| Formula | Symmetry | Functional | Net magnetic moment [μB per atom] |
|---|---|---|---|
| CePuH2I4 | P-6m2 | r2SCAN+rVV10 | 0.00 |
| Li2FeP2O7 | P21 | r2SCAN+U | 0.00 |
| Mn4InGeC2 | No. 187 | r²SCAN | 0.00 |
| NbNiGa | No. 187 | r²SCAN | 0.00 |
| Ta3MoSeS7 | No. 160 | r2SCAN+rVV10 | 0.16 |
| Sc5Al | No. 65 | r²SCAN | 0.00 |
| RaCuAmS3 | No. 63 | r²SCAN | 1.00 |
| MgNi15Ge4 | No. 123 | r²SCAN | 0.13 |
| Fe3RhIr12 | No. 123 | r²SCAN | 0.00 |
| MgFeIr4Ga2 | No. 123 | r²SCAN | 0.54 |
| Ni5Zn4 | No. 139 | r²SCAN | 0.07 |
| La2GaGe | No. 11 | r²SCAN | 0.00 |
| HfMn4Ni15 | No. 123 | r²SCAN | 1.11 |
| Zn2VO(PO4)2 | No. 108 | r2SCAN+U | 0.00 |
| Sc2Cr2Ge2C | No. 139 | r²SCAN | 0.00 |
| Hf2CuAg3 | No. 99 | r²SCAN | 0.11 |